{"formula": "gaseous CoCl2(SMe2)", "xc": "ωB97M(2)//PBE0-D3(BJ)", "energy of the broken-symmetry doublet relative to the quartet [kJ/mol]": 47.9}
{"formula": "amorphous In-Ga-Zn oxide (In:Ga:Zn = 2:2:1)", "case": "In atom (bonded to 5 O at 2.01 to 2.31 Å), defect-free, quenched sample 4", "xc": "r2SCAN meta-GGA", "remark": "such values missed their lab check, which had only other elements; a learned potential made the glass", "quadrupole coupling C_Q of ¹¹⁵In [MHz]": -355, "field-gradient asymmetry η": 0.24}
{"formula": "elemental silicon-I", "case": "complex formed by substitutional boron and substitutional tin (B_Si–Sn_Si), trigonal C_3v center, charge q = -1", "xc": "HSE06 at r2SCAN's lattice", "mean distance from B to 3 Si neighbours (for the defect's B, 64-site cell, one k-point) [Å]": 2.058}
{"formula": "aqueous conversion of [Cu(C2H3O2)2(H2O)3] (square pyramidal, doublet, ligand bound by 2 carboxyl O) to [Cu(C2H3O2)2(H2O)4] (octahedral, doublet, ligand bound by 2 carboxyl O)", "case": "balanced by liquid water; ligand, in any protonation state: acetate", "xc": "PBE0-D3(BJ)/SMD//B3LYP-D4 with no outer waters", "remark": "not checked against measurements", "standard Gibbs energy change at 25 °C [kJ/mol]": 13.6}
{"formula": "isolated neutral Cu–Tc diatomic system", "case": "lowest electronic state found, unrestricted calculation", "xc": "scalar-relativistic LDA", "remark": "unlike r2SCAN's", "net number of unpaired spins (2.2 Å apart)": 4}
{"formula": "one molybdenum atom incorporated on the nickel sublattice of NiAl at 4.2 Å below the Al/Ni-terminated (110) face", "xc": "rev-vdW-DF2", "height of Mo above the clean surface's top atoms [Å]": -4.11, "displacement of Mo from the lattice site [Å]": 0.05, "distance from Mo to the nearest Al [Å]": 2.55, "distance from Mo to the nearest Ni [Å]": 2.89, "Bader charge of Mo [e]": -2.20, "largest displacement of a host atom [Å]": 0.12}
{"formula": "bare (110)-oriented molybdenum surface", "case": "C atom (bonded to H, 2 C and Ru; one of 4 alike) of intact adsorbed (benzene)(1,3-cyclohexadiene)ruthenium, surface coverage 0.89 nm⁻²", "xc": "RPBE ΔSCF on r2SCAN+rVV10 geometries", "remark": "its lab check passed, but had no case like this; partly dissociated, with a bond stretched by over 18%", "core-level C 1s binding energy (from the Fermi level, calibrated to one measured line) [eV]": 284.49}
{"formula": "clean (100)-oriented tungsten surface", "case": "one impact of a neutral 15 eV He atom, incident at 90° to the surface plane, undeflected path 1.21 Å from one W and 1.58 Å from a second, both in the topmost layer, target temperature 0 K, depth increasing inward from the highest host atom", "xc": "r2SCAN molecular dynamics", "remark": "one trajectory, not a mean", "gain in potential energy (at 94.7 fs) [eV]": 2.56}
{"formula": "gas-phase dissociative electron attachment e⁻ + GaMe2(SiH3) → GaMe2⁻ + SiH3", "xc": "ωB97M-V//ωB97X-D3(BJ)", "remark": "not checked against measurements", "thermochemical threshold energy at 0 K [eV]": 1.99}
{"formula": "methylated a-SiO2 (SiOCH model) with 2.8 Si-CH3 and 1.4 OH per nm²", "case": "tricarbonyl(1,3-cyclohexadiene)ruthenium adsorbed on a full inhibitor layer of (dimethylamino)trimethylsilane (bound by SiMe3(NMe2) + H* → SiC3H9* + C2H7N; 0.7 per nm²), 1.45 nm² supercell, gas pressure 10 Pa", "xc": "transition-state theory on optB88-vdW//r2SCAN+rVV10", "remark": "not checked against measurements; one patch of a glass that a learned potential made; the slab may have a lower form; with estimated vibrations", "log10 of the equilibrium fractional coverage by the intact molecule, ignoring reactions (250 °C)": -6.9}
{"formula": "low-density amorphous InGaZnO4 (5.24 g/cm³)", "case": "O atom (bonded to 1 Ga and 2 Zn at 1.83 to 1.97 Å), defect-free, melt-quenched sample 6", "xc": "r2SCAN meta-GGA", "remark": "such values missed their lab check; a learned potential made the glass", "quadrupole coupling C_Q of ¹⁷O [MHz]": 5.20, "field-gradient asymmetry η": 0.42}
{"formula": "4H-SiC", "sg": "P63mc", "case": "vacancy of Si, 4H polytype, charge -3, spin 1/2, on the quasi-cubic site of Si, about Cs symmetry, nucleus: Si with 4 C at 1.83 to 1.91 Å, 1.83 Å from the atom with the most spin, mean of 2 alike", "xc": "HSE06 hybrid DFT", "remark": "the isotropic part lacks core polarization", "isotropic ²⁹Si hyperfine coupling a [MHz]": 32.5, "axial ²⁹Si hyperfine coupling b (A∥ = a + 2b) [MHz]": 0.74}
{"formula": "AlN(10-10) with 1 ML NH2 atop surface Al and 1 ML H atop surface N (one per site)", "case": "band of the N-H stretch of weakly hydrogen-bonded NH bonded to three Al (one mode per cell) at the reacting site before the step N-H* + MoO2Cl2 → N-MoO2Cl* + HCl, cell area 0.9 nm²", "xc": "DFT (PBEsol)", "harmonic wavenumber [cm-1]": 3141}
{"formula": "hydroxylated (0001) surface of α-Al2O3 with a bridging OH density of 15.3 nm⁻²", "case": "reaction O-H* + SiH(NMe2)3 → O-SiH(NMe2)2* + HNMe2 (first ligand exchange), 1.37 nm² surface cell", "xc": "RPBE//r2SCAN+rVV10", "remark": "not checked against measurements; a more strongly bound state lies off this path", "adsorption energy before reaction (negative if bound) [eV]": 0.37}
{"formula": "MoO(OH)* dissociation to MoO2* and H* on the Mo/N termination of β-Mo2N(001)", "xc": "rev-vdW-DF2", "remark": "this method missed its lab check", "activation barrier from the adsorbed reactant [eV]": 0.97}
{"formula": "clean (0001)-oriented ruthenium surface", "case": "one impact of a neutral 25 eV H atom, impact along the surface normal, target point offset 0.1 Å from the highest Ru, initial lateral distances 0.10 Å to top Ru and 1.48 Å to subsurface Ru (2.0 Å deep), substrate temperature 0 K, depths referenced to the highest host atom, positive inward", "xc": "r2SCAN molecular dynamics", "remark": "the pseudopotentials make the closest collision's repulsion too high; one trajectory, not a mean; leaves out the loss to the electrons, which may be larger", "kinetic energy of the projectile (at 5.3 fs) [eV]": 26.34, "kinetic energy of the projectile (at 6.2 fs) [eV]": 25.04}
{"formula": "aqueous protolysis reaction [Rh(H2O)6]³⁺ ⇄ [Rh(OH)(H2O)5]²⁺ + H⁺", "xc": "ωB97M-V/SMD//B3LYP-D4 with no outer waters and a literature proton hydration energy", "remark": "this method missed its lab check; the method's mean absolute error on like measurements is 4.1 log units", "pKa at 25 °C": -5.2, "standard Gibbs energy of reaction at 25 °C [kJ/mol]": -29.8}
{"formula": "isolated neutral Te–Au diatomic system", "case": "lowest electronic state found, unrestricted calculation", "xc": "scalar-relativistic Hartree-Fock", "remark": "unlike r2SCAN's", "net number of unpaired spins (0.6 Å apart)": 5}
{"formula": "In-Ga-O in the amorphous phase (In:Ga at. ratio 3:1)", "case": "O atom (neighbours In at 2.12 Å (which has 5 O), In at 2.15 Å (5 O), In at 2.20 Å (5 O), In at 2.27 Å (6 O)), sample 4, generated by quenching, no defect introduced, smeared by 1 eV, energy axis anchored to the peak position measured for ZnO", "xc": "r2SCAN with a full core hole", "remark": "such values missed their lab check; a learned potential made the glass", "onset of the O K-edge absorption (where the cross-section reaches 0.25 Mb) [eV]": 531.76, "centroid of the O K-edge absorption (over 528 to 548 eV) [eV]": 538.20, "peak energy of the O K-edge absorption (1st of 3 peaks) [eV]": 533.2, "peak energy of the O K-edge absorption (2nd of 3 peaks) [eV]": 536.0, "peak energy of the O K-edge absorption (3rd of 3 peaks) [eV]": 538.8}
{"formula": "gas-phase reaction HfCl3(NHtBu) → HfCl3 + NHtBu", "xc": "a collision-limit estimate on CCSD(T)//PBE0-D3(BJ)", "remark": "not checked against measurements", "log10 of an upper bound on the high-pressure rate constant in s⁻¹ (200 °C)": -28.8, "log10 of an upper bound on the high-pressure rate constant in s⁻¹ (300 °C)": -20.3, "log10 of an upper bound on the high-pressure rate constant in s⁻¹ (400 °C)": -14.4}
{"formula": "a free-standing (112) film of 8 cation layers cut from tetragonal (P42/nmc) HfO2", "case": "indexed on a 3.6 × 3.6 × 5.2 Å cell, with 1 H2O taken up on each face per 36 Å² cell", "xc": "r2SCAN+rVV10", "remark": "not checked against measurements; it may have no barrier to the lower form; sensitive to the arrangement of H; only metastable", "mean bond length in cation layer 1 (counted from the face with the higher vacuum level) [Å]": 2.075, "mean bond length in cation layer 2 (counted from the face with the higher vacuum level) [Å]": 2.102, "mean bond length in cation layer 3 (counted from the face with the higher vacuum level) [Å]": 2.166, "mean bond length in cation layer 4 (counted from the face with the higher vacuum level) [Å]": 2.122, "mean bond length in cation layer 5 (counted from the face with the higher vacuum level) [Å]": 2.128, "mean bond length in cation layer 6 (counted from the face with the higher vacuum level) [Å]": 2.158}
{"formula": "C diffusion into the Si-terminated C54-TiSi2(111) surface", "case": "axes a < b < c, 1.5 C atoms/nm², from its most stable site up to 2.15 Å deep to that 2.15 to 4.3 Å deep", "xc": "RPBE + harmonic transition-state theory on rescaled rev-vdW-DF2 geometries and vibrations", "remark": "not checked against measurements; the clean surface is partly reconstructed; a host atom moved far off its site", "log10 of the rate constant in s⁻¹ (200 °C)": 2.1, "log10 of the rate constant in s⁻¹ (300 °C)": 4.0, "log10 of the rate constant in s⁻¹ (400 °C)": 5.3}
{"formula": "otherwise clean silicon (001)-2×1 surface with one phosphorus atom just beneath the site", "case": "reaction H* + H* → H2(g) (recombinative desorption) at neighbouring atoms of two dimers in one row (Si-H and Si-H), 2.36 nm² surface cell", "xc": "HSE06-D3(BJ)//r2SCAN+rVV10", "remark": "r2SCAN+rVV10 missed its lab check on barriers; a bare dimer is flat rather than buckled in some state; its electronic state is in doubt", "activation barrier [eV]": 2.45, "reverse barrier (from the adsorbed products) [eV]": 0.21}
{"formula": "TaCl5 on mono-Cl-terminated Ge(100)-(2×1), both dimer atoms carrying one Cl each", "case": "molecular adsorbate, areal density 0.78 nm⁻²", "xc": "rev-vdW-DF2//r2SCAN+rVV10", "remark": "not checked against measurements", "adsorption energy (negative if bound) [eV]": -0.35}
{"formula": "intermetallic CaIn", "sg": "I4/mmm", "case": "geometry optimized at the r²SCAN level", "xc": "HSE06 hybrid DFT", "product ρλ of resistivity and mean free path (constant mean free path, along a) [×10⁻¹⁶ Ω m²]": 35.2, "product ρλ of resistivity and mean free path (constant mean free path, along c) [×10⁻¹⁶ Ω m²]": 11.1, "product ρλ of resistivity and mean free path (constant mean free path, from the conductivity's mean over directions) [×10⁻¹⁶ Ω m²]": 20.4}
{"formula": "the gas-phase dissociation RuOBr → RuO + Br", "xc": "B2GP-PLYP-D3(BJ)//ωB97X-D3(BJ)", "remark": "not checked against measurements; a ground state's spin is unsure", "bond dissociation energy at 0 K [eV]": 3.10}
{"formula": "SiBrI2(a) → SiI2(a) + Br(a) on the Si-terminated (112) face of the tetragonal polymorph of MoSi2", "xc": "rev-vdW-DF2", "remark": "the surface itself rearranges", "Br-Si distance in the transition state (breaking bond) [Å]": 2.58, "magnitude of the transition state's imaginary frequency (rigid slab) [cm-1]": 24, "net Bader charge on the adsorbate in the transition state [e]": -0.41, "zero-point correction to the forward barrier [eV]": -0.02}
{"formula": "wurtzite-structure GaN with 25% of its cation sites occupied by Sc", "case": "single-domain (0001) epitaxial film, -3% biaxial strain, alloy modeled by one Ga36Sc12N48 SQS", "xc": "DFT-LDA", "remark": "not checked against measurements", "piezoelectric constant e33 [C/m²]": 0.75, "piezoelectric constant e31 [C/m²]": -0.69, "piezoelectric constant e15 [C/m²]": -0.48, "piezoelectric constant e31,f of a clamped film [C/m²]": -0.99}
{"formula": "anatase TiO2(001) with 4.7 terminal OH nm⁻², after F substitution of 0.8 OH nm⁻²", "case": "1.28 nm² surface cell", "xc": "r2SCAN+rVV10", "mean Bader charge (added F bonded to 1 Ti) [e]": -0.67, "mean F-Ti bond length (added F bonded to 1 Ti) [Å]": 1.805}
{"formula": "gaseous Sn(dmamp)2⁺", "case": "doublet, cation of: bis(1-dimethylamino-2-methyl-2-propoxo)tin", "xc": "ωB97X-D3(BJ)", "Sn-O distance (center to ligand) [Å]": 1.967, "Sn-N distance (center to ligand) [Å]": 2.309, "N-Sn-N angle [degrees]": 170, "smallest N-Sn-O angle [degrees]": 82, "largest N-Sn-O angle [degrees]": 93, "O-Sn-O angle [degrees]": 110}
{"formula": "CH2OH* dissociation into CH2* and OH* on Ir(211)", "xc": "harmonic transition-state theory on r2SCAN+rVV10//rev-vdW-DF2", "remark": "the same calculation in rev-vdW-DF2 missed its lab check on barriers", "log10 of the forward rate constant in s⁻¹ (200 °C)": 8.2, "log10 of the forward rate constant in s⁻¹ (300 °C)": 9.2, "log10 of the forward rate constant in s⁻¹ (400 °C)": 9.8, "log10 of the backward rate constant in s⁻¹ (300 °C, per site at unit coverages)": 0.0}
{"formula": "In-Ga-Zn oxide (amorphous, 1:1:4 metal atomic ratio)", "case": "Ga atom (bonded to 4 O; 3.26 Å from the defect) at an O vacancy holding two H (charge 0; as two H on metals; the missing O was bonded to 1 Ga and 2 Zn; nearest metals Zn at 1.8 Å, Zn at 1.9 Å, Ga at 2.4 Å, Zn at 3.3 Å and Ga at 3.3 Å)", "xc": "HSE06 on r2SCAN geometries", "remark": "such values missed their lab check; a learned potential made the glass", "quadrupole coupling C_Q of ⁷¹Ga [MHz]": -8.8}